Within r2SCAN, Hf₂Co₂Pd in P4/mbm, No. 127 is found to have a ⟨V_Bader⟩(Hf) of 13.4 Å³, a ⟨V_Bader⟩(Co) of 15.4 Å³ and a ⟨V_Bader⟩(Pd) of 20.4 Å³.